## tetragonal Sr2HfZrO6 (space group No. 87)
r2SCAN meta-GGA results
remark: doubtful: the cell and its end members may not have kept one structure
energy of mixing from SrHfO3 and SrZrO3 in the I4/mcm structure: 0.030 meV/atom